Calculations on H2 adsorbed on clean (100)-oriented TiN surface (1.16 nm² cell) with optB88-vdW//r2SCAN+rVV10 (remark: not checked against measurements) yield a molecular adsorption energy (negative if bound) of -0.13 eV. With ωB97M-V//r2SCAN+rVV10, we obtain for MoOF4 adsorbed on methylated amorphous SiO2 as a model for SiOCH, with 2.8 Si–CH3 nm⁻² and 1.4 OH nm⁻² (1.45 nm² cell) (remark: not checked against measurements; one patch of a glass that a learned potential made; the slab may have a lower form) a molecular adsorption energy (negative if bound) of -0.90 eV. Calculations on trichloro(cyclopentadienyl)hafnium adsorbed on a full inhibitor layer of acetylacetone (enol) (bound by Hacac + NH2* → C5H7O2* + NH3; 3.4 per nm²), less one molecule per cell, on amorphous Si3N4 with 4.3 NH2 and 4.3 NH per nm² (1.16 nm² cell) with rev-vdW-DF2//r2SCAN+rVV10 (remark: not checked against measurements; one patch of a glass that a learned potential made; the slab has a lower form) yield a molecular adsorption energy (negative if bound) of -0.92 eV. With optB88-vdW//r2SCAN+rVV10, we obtain for (cyclopentadienyl)trimethoxohafnium adsorbed on a full inhibitor layer of (dimethylamino)trimethylsilane (bound by SiMe3(NMe2) → SiC5H14N* + ½ H2; 1.9 per nm²), less one molecule per cell, on bare Ru(0001) (1.57 nm² cell) (remark: not checked against measurements) a molecular adsorption energy (negative if bound) of -2.07 eV. With r2SCAN+rVV10, we obtain for MoCl5 adsorbed on a full inhibitor layer of butanethiol (bound by BuSH → C4H9* + S* + ½ H2; 2.7 per nm²), less one molecule per cell, on clean W(110) surface (1.48 nm² cell) (remark: not checked against measurements) a molecular adsorption energy (negative if bound) of -5.66 eV. With r2SCAN+rVV10, we obtain for MoF6 adsorbed on a full inhibitor layer of ethanol (bound by EtOH + OH* → C2H5O* + H2O; 5.4 per nm²) on amorphous Al2O3 with 7.2 OH/nm² (1.11 nm² cell) (remark: not checked against measurements; one patch of a glass that a learned potential made; the adsorbed precursor has a lower state, perhaps behind a barrier; the slab has a lower form) a molecular adsorption energy (negative if bound) of -0.75 eV. Calculations on H2O adsorbed on a full inhibitor layer of butylphosphonic acid (bound by BuPO3H2 + OH* → PC4H10O3* + H2O; 3.3 per nm²) on amorphous HfO2 with 6.7 OH per nm² (1.19 nm² cell) with optB88-vdW//r2SCAN+rVV10 (remark: r2SCAN+rVV10 missed its lab check on layers' densities and losses; includes a rearrangement of the surface; one patch of a glass that a learned potential made) yield a molecular adsorption energy (negative if bound) of -0.81 eV. With optB88-vdW//r2SCAN+rVV10, we obtain for trichloro(propyl)silane adsorbed on bare Mo(110) (1.12 nm² cell) (remark: not checked against measurements) a molecular adsorption energy (negative if bound) of -0.97 eV.